First-principles data

| crystal | symmetry | case | method | remark | smallest-magnitude principal value of the ⁴⁷Ti hyperfine tensor [MHz] | ⁴⁷Ti principal hyperfine coupling constant (intermediate in magnitude) [MHz] | principal value of A(⁴⁷Ti) with the largest magnitude [MHz] | core-polarization (CP) term of the ⁴⁷Ti contact hyperfine interaction [MHz] |
|---|---|---|---|---|---|---|---|---|
| tetragonal SrTiO3 | I4/mcm | Ag on Ti's site, charge -1, spin 1, about C1 symmetry, nucleus: Ti with 6 O at 1.88 to 2.04 Å, 3.94 Å from the atom with the most spin | HSE06 | hardly checked against measurements for such a metal; some of the distortion may be the host's own | -4.06 | -4.09 | -7.50 | 0.48 |